[r²SCAN] hydrogen interstitial (H_i) in a-In-Ga-Mg-O with In:Ga:Mg = 1:1:1, charge state -1, H forms a hydroxyl on an O with one Mg (2.00 Å) and two In neighbours (2.16, 2.36 Å), nearest other O 1.89 Å from H (remark: a learned potential made the glass; this method's wavenumbers just missed their lab check): O-H stretching vibration wavenumber without anharmonic correction = 3378 cm-1, oxygen–hydrogen bond length = 0.984 angstrom, Bader charge of the hydrogen atom = 0.61 e
[r²SCAN] H interstitial defect in amorphous SnO2, in charge state -1, bonded as H–O(Sn)2 with O–Sn distances 2.09, 2.13 Å, next O 1.69 Å from H (remark: a learned potential made the glass; this method's wavenumbers just missed their lab check): O-H stretching vibration wavenumber without anharmonic correction = 3178 cm-1, oxygen–hydrogen bond length = 0.993 angstrom, Bader charge of the hydrogen atom = 0.64 e
[r²SCAN] interstitial hydrogen in amorphous indium hafnium oxide (In:Hf = 5:1), charge -1 (hydroxyl), O–In bond lengths 2.11, 2.22 and 2.36 Å, H to next O 1.72 Å (remark: a learned potential made the glass; this method's wavenumbers just missed their lab check): O-H stretching vibration wavenumber without anharmonic correction = 3018 cm-1, oxygen–hydrogen bond length = 1.001 angstrom, Bader charge of the hydrogen atom = 0.61 e
[r²SCAN] interstitial H in amorphous In-Sb oxide (In:Sb = 5:1), charge -1, as a hydroxyl whose O is bonded to In at 2.16 Å, In at 2.20 Å, Sb at 2.45 Å, with the next O 1.61 Å from H (remark: a learned potential made the glass; this method's wavenumbers just missed their lab check): O-H stretching vibration wavenumber without anharmonic correction = 3029 cm-1, oxygen–hydrogen bond length = 0.998 angstrom, Bader charge of the hydrogen atom = 0.61 e
[r²SCAN] interstitial hydrogen in amorphous tin zinc oxide (Sn:Zn = 1:1), in charge state +1, bonded as H–O(Sn)2 with O–Sn distances 2.08, 2.09 Å, next O 1.45 Å from H (remark: a learned potential made the glass; this method's wavenumbers just missed their lab check): O-H stretching vibration wavenumber without anharmonic correction = 2304 cm-1, oxygen–hydrogen bond length = 1.038 angstrom, Bader charge of the hydrogen atom = 0.63 e
[r²SCAN] interstitial H in amorphous In2O3 (in cells of 150 atoms), charge +1 (hydroxyl), O–In bond lengths 2.20, 2.30 and 2.45 Å, H to next O 1.94 Å (remark: a learned potential made the glass; this method's wavenumbers just missed their lab check): O-H stretching vibration wavenumber without anharmonic correction = 3518 cm-1, oxygen–hydrogen bond length = 0.976 angstrom, Bader charge of the hydrogen atom = 0.57 e
[r²SCAN] hydrogen interstitial (H_i) in a-In-Mg-Zn-O with In:Mg:Zn = 3:1:2, charge: -1, geometry: hydroxyl, O–Mg: 2.20 Å, O–In: 2.30 Å, H to next O: 2.45 Å (remark: a learned potential made the glass; this method's wavenumbers just missed their lab check): O-H stretching vibration wavenumber without anharmonic correction = 3750 cm-1, oxygen–hydrogen bond length = 0.966 angstrom, Bader charge of the hydrogen atom = 0.53 e
[r²SCAN] hydrogen interstitial (H_i) in a-In-Sn-Zn-O with In:Sn:Zn = 4:1:1, charge +1 (hydroxyl), O–In bond lengths 2.13, 2.15 and 2.49 Å, H to next O 1.48 Å (remark: a learned potential made the glass; this method's wavenumbers just missed their lab check): O-H stretching vibration wavenumber without anharmonic correction = 2459 cm-1, oxygen–hydrogen bond length = 1.029 angstrom, Bader charge of the hydrogen atom = 0.63 e